Within BLYP, AgGa3As2Se2 (P-4m2) is found to have a frequency of the lowest Γ-point optical mode (negative values denote imaginary frequencies) of 35.54 1/cm.
Within PBEsol, rhombohedral Mg4SnS4Te (R3m) is found to have a B0 of 67 GPa.
Within PBEsol, rhombohedral MgBi2HfO6 (R3) is found to have a static k value of 39.
Within MACE-MPA-0 (machine-learned potential), orthorhombic InB3P2As2 (Amm2) is found to have a Hill shear modulus of 33.62 GPa, a polycrystalline Young's modulus (Hill) of 91.51 GPa, a Poisson's ratio (Voigt–Reuss–Hill average) of 0.361, an empirical-model Hv of 5.076 GPa, a longitudinal wave velocity of the polycrystalline aggregate of 5.760 km s⁻¹ and a polycrystalline transverse sound velocity of 2.686 km s⁻¹.
Within PET-OMAD-S (machine-learned potential), tetragonal LaLuNb2S8 (I-4) is found to have a frequency of the highest optical mode at Γ in the computed cell of 402.5 1/cm.
Within revTPSS, monoclinic In2Ge2ScGaS6 (C2) (remark: doubtful: it includes the strain energy of another functional's geometry) is found to have a ΔHf of -0.6 eV atom⁻¹.
rhombohedral ZrS2 (R-3m) (+1.5% biaxial strain in the (0001) plane) was studied in rev-vdW-DF2, where its strain energy per atom equals 4.502 meV per atom and its ⟨σ∥⟩ (tension positive) equals 2.145 GPa.
rhombohedral ordered Mg0.25Zn0.75S0.5Se0.5 (R3m) (-0.5% uniaxial strain along [0001]) was studied in M06-HF, where its calculated direct band gap equals 7.773 eV.